Formula; System; Method; Remark; Average sulfur–host bond length in the first atomic layer of the surface [Å]; avg. S-host bond length (S in atomic layer 2) [Å]; Average S bond length to host neighbours, layer 3 (between dimer rows) [Å]; ⟨d(S–host)⟩, layer 3, under a dimer row [Å]
H-covered Si(001)-2×1, strained by +1.5% in its plane; neutral S atom on Si's site, 2.44 nm² surface cell; r2SCAN+rVV10; includes a rearrangement of the surface; 2.34; 2.29; 2.35; 2.29